DFT results

V2MoSi2 (P4/mbm) by PBEsol => elastic stiffness constant C44 137.5 GPa, Voigt-Reuss-Hill Poisson ratio ν_VRH 0.266, longitudinal acoustic velocity (polycrystalline average) 7.633 km s⁻¹, S-wave velocity of the polycrystalline material 4.307 km s⁻¹, Debye temperature (elastic) 603.1 K
YNiZnSi₂ (yttrium nickel zinc silicide) (I4̄m2, #119) by MACE-MPA-0 (machine-learned potential) => elastic stiffness constant C44 79.38 GPa, Voigt-Reuss-Hill Poisson ratio ν_VRH 0.251, longitudinal acoustic velocity (polycrystalline average) 6.126 km s⁻¹, S-wave velocity of the polycrystalline material 3.534 km s⁻¹, Debye temperature (elastic) 463.1 K
Mg-Ir-Rh-Al compound MgIrRhAl (F4̄3m, #216) by rev-vdW-DF2 => elastic stiffness constant C44 106.9 GPa, Voigt-Reuss-Hill Poisson ratio ν_VRH 0.264, longitudinal acoustic velocity (polycrystalline average) 5.551 km s⁻¹, S-wave velocity of the polycrystalline material 3.145 km s⁻¹, Debye temperature (elastic) 432.1 K
Sr-Ni-Cu compound SrNiCu₂ (R3̄m, #166) by SevenNet-0 (machine-learned potential) => elastic stiffness constant C44 11.87 GPa, Voigt-Reuss-Hill Poisson ratio ν_VRH 0.319, longitudinal acoustic velocity (polycrystalline average) 3.967 km s⁻¹, S-wave velocity of the polycrystalline material 2.047 km s⁻¹, Debye temperature (elastic) 254.8 K
In₅N₄As (I4̄m2, #119) by PET-OMAD-S (machine-learned potential) => elastic stiffness constant C44 42.79 GPa, Voigt-Reuss-Hill Poisson ratio ν_VRH 0.363, estimated Vickers hardness (empirical correlation) 4.894 GPa, longitudinal acoustic velocity (polycrystalline average) 4.764 km s⁻¹, S-wave velocity of the polycrystalline material 2.208 km s⁻¹, Debye temperature (elastic) 284.6 K
Co-Pd compound CoPd₅ (P6̄2m, #189) by SevenNet-0 (machine-learned potential) => elastic stiffness constant C44 34.51 GPa, Voigt-Reuss-Hill Poisson ratio ν_VRH 0.391, longitudinal acoustic velocity (polycrystalline average) 4.525 km s⁻¹, S-wave velocity of the polycrystalline material 1.915 km s⁻¹, Debye temperature (elastic) 262.2 K
Na₂PtBr₆ (sodium platinum bromide) (R3̄, #148) by PET-MAD-S 1.6+D3(BJ) (machine-learned potential) => elastic stiffness constant C44 10.60 GPa, ω_max(Γ) of the simulation cell 224.3 cm^-1, Voigt-Reuss-Hill Poisson ratio ν_VRH 0.280
Fe2CoZn (P4mm) by PET-OMat-S (machine-learned potential) (remark: doubtful: it relaxed to a cell whose proportions differ from the given one's by over 8%) => elastic stiffness constant C44 96.29 GPa, Voigt-Reuss-Hill Poisson ratio ν_VRH 0.359
Cd₂Zn₂SeTe₃ (P3m1, #156) by PET-OMat-S (machine-learned potential) => elastic stiffness constant C44 14.32 GPa, Voigt-Reuss-Hill Poisson ratio ν_VRH 0.322, longitudinal acoustic velocity (polycrystalline average) 3.331 km s⁻¹, S-wave velocity of the polycrystalline material 1.705 km s⁻¹, Debye temperature (elastic) 180.3 K
ZnGeIn₄O₈ (R3m, #160) by SevenNet-l3i5 (machine-learned potential) => elastic stiffness constant C44 38.17 GPa, Voigt-Reuss-Hill Poisson ratio ν_VRH 0.352, longitudinal acoustic velocity (polycrystalline average) 5.417 km s⁻¹, S-wave velocity of the polycrystalline material 2.590 km s⁻¹, Debye temperature (elastic) 361.8 K
Sr₂AuP (strontium gold phosphide) (Fm3̄m, #225) by PBEsol => elastic stiffness constant C44 24.13 GPa, Voigt-Reuss-Hill Poisson ratio ν_VRH 0.250, longitudinal acoustic velocity (polycrystalline average) 3.741 km s⁻¹, S-wave velocity of the polycrystalline material 2.160 km s⁻¹, Debye temperature (elastic) 242.5 K
V-Ta-Al compound VTaAl₆ (P4/mmm, #123) by PBEsol => elastic stiffness constant C44 108.0 GPa, Voigt-Reuss-Hill Poisson ratio ν_VRH 0.181, longitudinal acoustic velocity (polycrystalline average) 7.126 km s⁻¹, S-wave velocity of the polycrystalline material 4.446 km s⁻¹, Debye temperature (elastic) 591.2 K
LiSrAs (lithium strontium arsenide) (P6₃/mmc, #194) by PET-OMat-S (machine-learned potential) => elastic stiffness constant C44 33.11 GPa, Voigt-Reuss-Hill Poisson ratio ν_VRH 0.181, longitudinal acoustic velocity (polycrystalline average) 4.580 km s⁻¹, S-wave velocity of the polycrystalline material 2.858 km s⁻¹, Debye temperature (elastic) 324.9 K
Ag₂LaInSi (silver lanthanum indium silicide) (I4mm, #107) by PET-OMat-S (machine-learned potential) => elastic stiffness constant C44 45.14 GPa, Voigt-Reuss-Hill Poisson ratio ν_VRH 0.303, longitudinal acoustic velocity (polycrystalline average) 4.003 km s⁻¹, S-wave velocity of the polycrystalline material 2.129 km s⁻¹, Debye temperature (elastic) 251.1 K
Cd6S5Te (P3m1) by PET-OMat-S (machine-learned potential) => elastic stiffness constant C44 14.38 GPa, Voigt-Reuss-Hill Poisson ratio ν_VRH 0.349, longitudinal acoustic velocity (polycrystalline average) 3.834 km s⁻¹, S-wave velocity of the polycrystalline material 1.847 km s⁻¹, Debye temperature (elastic) 204.3 K
Hf3CN2 (I4/mmm) by PET-OMAD-S (machine-learned potential) => elastic stiffness constant C44 134.6 GPa, Voigt-Reuss-Hill Poisson ratio ν_VRH 0.228, longitudinal acoustic velocity (polycrystalline average) 5.893 km s⁻¹, S-wave velocity of the polycrystalline material 3.499 km s⁻¹, Debye temperature (elastic) 508.9 K